When FeIn₂S₄ (I4̄, tetragonal) (-0.5% biaxial strain in the (110) plane) is calculated with PET-OMat-S (machine-learned potential), the volume is 24.6 Å³ per atom.

When FeIr₆Al (P4/mmm, tetragonal) (spins parallel) is calculated with r2SCAN (remark: doubtful), the net moment is 0.39 μB per atom.